Calculated properties

HSE06 on r2SCAN geometries run on InGaZnO4 (amorphous, low density, 4.75 g/cm³), O atom (bonded to 2 In and 2 Zn; 2.83 Å from the defect) at an O vacancy holding one H (charge -1; as H on metal; the missing O was bonded to 1 In and 3 Zn; nearest metals Zn at 1.7 Å, In at 2.0 Å, Zn at 2.3 Å, Zn at 3.1 Å and Zn at 3.2 Å) (remark: such values missed their lab check; a learned potential made the glass; it may ionize in a larger cell; metals trap two of the electrons, and in HSE06 such forms are almost never as stable as charge +1) finished: ¹⁷O quadrupolar coupling constant C_Q = 2.94 MHz